Computed values

(Zn, Zr)-codoped w-AlN with Zn on 16.7% and Zr on 16.7% of cation sites, (0001) film, in-plane biaxial strain -3%, a single quasi-random Al32Zn8Zr8N48 configuration, best (lowest) unconstrained path found for reversing P in 48 f.u. / HSE06 on r2SCAN+rVV10 geometries / theoretical bandgap (at the transition state) 3.3 eV
monolayer H-WTe2 on a polar monolayer of α-In2Se3-type Ga2S3, 1×1 on 1×1 cells, the polar layer strained to fit, the polar layer's dipole away from H-WTe2, which lies on its sixfold side / HSE06 on r2SCAN+rVV10 geometries (remark: not checked against measurements) / theoretical bandgap 0.4 eV
a bilayer of WSiGeN4 (N-Si-N-W-N-Ge-N from the bottom) on MoSi2N4 in AbBcBbA BaAcAaB stacking, sites lettered from the bottom, anions in capitals, strained to a common lattice / LDA (remark: not checked against measurements) / theoretical bandgap 1.3 eV
polar orthorhombic (Pca21) HfO2 with Nd on 6.25% of the cation sites and compensating vacancies on 1.56% of the O sites, (001) film at 0% biaxial strain, one quasi-random Hf30Nd2O63 cell / HSE06 on r2SCAN+rVV10 geometries (remark: not checked against measurements; 4f levels left out) / theoretical bandgap (counting any defect levels) 4.9 eV
tetragonal (P42/nmc) HfO2 with La on 6.25% of the cation sites and compensating vacancies on 1.56% of the O sites, with the dopants filling adjacent cation planes in turn, normal to the polar phase's b axis, stress-free, Hf30La2O63 cell / HSE06 (remark: not checked against measurements; the tetragonal cell is distorted, and is tetragonal only on average) / theoretical bandgap (counting any defect levels) 5.8 eV
vacancy-containing HfO2, antipolar o-phase (Pbca), 3.12% of O lattice sites unoccupied without compensation, pseudomorphic to the polar phase's (001) plane biaxially strained by -2%, adopting its own minimum-energy orientation, Hf32O62 cell / HSE06 on r2SCAN+rVV10 geometries (remark: not checked against measurements) / theoretical bandgap (counting any defect levels) 2.3 eV
(Ca, Hf)-codoped w-GaN with Ca on 16.7% and Hf on 16.7% of cation sites, (0001) film, in-plane biaxial strain 0%, a single quasi-random Ga32Ca8Hf8N48 configuration, best (lowest) unconstrained path found for reversing P in 48 f.u. / HSE06 on r2SCAN+rVV10 geometries / theoretical bandgap (at the transition state) 2.5 eV
bilayer of α-In2Se3-type In2Te3 (fourfold side down) in AbBcA BcCaB stacking, anion positions in capital letters, lowest atomic plane first / HSE06 on r2SCAN+rVV10 geometries (remark: not checked against measurements; a layer's own planes slip at some shifts, so it may keep its form only by symmetry) / theoretical bandgap 0.4 eV